Calculated properties

the LaPd2Zr (110) surface (No. 123) (4.7 Å thick layer) was studied in TM (remark: doubtful: it includes the strain energy of another functional's geometry), where its specific surface energy equals 1.2 J m-2. Within mBEEF, the As2Li4Sr (11-20) surface (No. 166) (6.6 Å thick layer) (remark: doubtful: it includes the strain energy of another functional's geometry) is found to have a specific surface energy of 0.9 J m-2. Within HISS, the CoNi2Pt2Si4 (11-20) surface (No. 156) (7.8 Å thick layer) (remark: doubtful: it includes the strain energy of another functional's geometry) is found to have a specific surface energy of 1.7 J m-2. the perovskite IrO3Sr (001) surface (No. 62) (5.5 Å thick layer) was studied in PBEsol, where its specific surface energy equals 1.1 J m-2. the CGe2Si7 (11-20) surface (No. 160) (3.7 Å thick layer) was studied in r²SCAN, where its specific surface energy equals 0.9 J m-2. the FeNi3 (11-20) surface (No. 166) (3.7 Å thick layer) was studied in PBEsol, where its specific surface energy equals 2.7 J m-2. the NbPd7 (100) surface (No. 139) (5.9 Å thick layer) was studied in PBEsol, where its specific surface energy equals 2.1 J m-2. The (110) surface of MnCu2Al Heusler alloy (Fm-3m) (8.3 Å film) was studied in r²SCAN, where its specific surface energy equals 1.6 J m-2. the Al5Co4Ta (110) surface (No. 123) (8.0 Å thick layer) was studied in PET-OMat-S (machine-learned potential), where its specific surface energy equals 2.0 J m-2. Within HSE06, the Ga2InRhSc4 (11-20) surface (No. 166) (7.1 Å thick layer) (remark: doubtful: it includes the strain energy of another functional's geometry) is found to have a specific surface energy of 1.1 J m-2. Within SOGGA, the AgY4 (101) surface (No. 139) (6.9 Å thick layer) (remark: doubtful: it includes the strain energy of another functional's geometry) is found to have a specific surface energy of 1.2 J m-2. The (010) surface of RaSrCdSb2 (Cmc21) (9.4 Å film) was studied in LAK (remark: doubtful: it includes the strain energy of another functional's geometry), where its specific surface energy equals 0.5 J m-2. Within LDA, the AlAsGaSb (11-20) surface (No. 160) (10.4 Å thick layer) (remark: doubtful: it includes the strain energy of another functional's geometry) is found to have a specific surface energy of 0.7 J m-2. the Cd2HgTe3 (010) surface (No. 36) (11.9 Å thick layer) was studied in HSE06, where its specific surface energy equals 0.2 J m-2. Within LDA, the (100) surface of Cd2SnSiP4 (I-4) (14.4 Å film) (remark: doubtful: it includes the strain energy of another functional's geometry) is found to have a specific surface energy of 0.9 J m-2. the Cr4NiV5 (101) surface (No. 123) (11.3 Å thick layer) was studied in PBEsol, where its specific surface energy equals 3.3 J m-2. the Ca2F2S (10-11) surface (No. 164) (9.0 Å thick layer) was studied in r²SCAN, where its specific surface energy equals 1.3 J m-2. The (010) surface of CaBiO2Cl (P21/m) (4.1 Å film) was studied in vdW-DF3-opt1 (remark: doubtful: it includes the strain energy of another functional's geometry), where its specific surface energy equals 0.6 J m-2. Within PET-MAD-S 1.6 (machine-learned potential), the GePb4Te5 (100) surface (No. 79) (15.0 Å thick layer) is found to have a specific surface energy of 0.3 J m-2. the AlRu2Sc3 (110) surface (No. 123) (4.6 Å thick layer) was studied in r²SCAN, where its specific surface energy equals 1.8 J m-2. Within PBEsol, the CuIn3La3Pt2 (10-10) surface (No. 189) (13.3 Å thick layer) is found to have a specific surface energy of 1.2 J m-2. the O4SnZr (100) surface (No. 119) (5.9 Å thick layer) was studied in LDA (remark: doubtful: it includes the strain energy of another functional's geometry), where its specific surface energy equals 1.2 J m-2. the Ge2NbO6Y (010) surface (No. 38) (12.4 Å thick layer) was studied in SevenNet-l3i5+D3(BJ) (machine-learned potential), where its specific surface energy equals 0.7 J m-2. the AlO3V (100) surface (No. 11) (9.8 Å thick layer) was studied in vdW-DF2 (remark: not the ground state; doubtful: it includes the strain energy of another functional's geometry), where its specific surface energy equals 1.5 J m-2.